Crystal; Symmetry; Case; Theory; Result
Y3BiO3(2 0 -1); C2/m; -; PBEsol; E_surf 0.99 J m⁻²
Zn15Ti16SnO48; R3; -; r²SCANh; "computed band gap with SOC 1.74 eV; crystallographic density Dx 5.26 g/cm³; energy relative to competing phases 35 meV atom⁻¹"
Ba3Cd4O7; C2/m; -; HSE06; "computed lowest direct bandgap 2.51 eV; computed band gap with SOC 1.94 eV"
Sc4Hf4SnC6; P2/m; -; r²SCAN; "crystallographic density Dx 7.54 g/cm³; energy relative to competing phases 69 meV atom⁻¹; energy of cohesion 6.92 eV atom⁻¹; density of states at the Fermi level 0.21 per eV per atom"
Si2N2Te; Cmc21; -; r²SCAN; mean atomic volume 16.3 Å^3/atom
TlScO2(OH)2(0 1 0); Pm; -; r²SCAN+rVV10; E_surf 1.09 J m⁻²
K2Pt3Sb3; P63/mcm; -; r²SCAN+rVV10; computed energy band gap 0.00 eV
Li16Zn8Al16Se37S2; P1; neutral vacant Zn site (Va_Zn); r²SCAN; vacancy-induced Δμ_tot 0.00 Bohr magnetons
HfAl2; Fd-3m; (211) surface; r²SCAN; E_surf 1.80 J m⁻²
W2Tc3; P42/mnm; -; r²SCAN; "crystallographic density Dx 14.58 g/cm³; energy relative to competing phases 51 meV atom⁻¹; energy of cohesion 6.89 eV atom⁻¹; density of states at the Fermi level 0.82 per eV per atom"
HfTi2ZnGa6Al2; Pmmm; -; r²SCAN; "crystallographic density Dx 7.19 g/cm³; energy relative to competing phases 61 meV atom⁻¹; energy of cohesion 3.82 eV atom⁻¹; density of states at the Fermi level 0.40 per eV per atom"
AlS; P-62c; -; rev-vdW-DF2; "sliding barrier ΔE_slide 0.32 meV/Å^2; interlayer sliding barrier (at the harder gap if there are two) 0.32 meV/Å^2"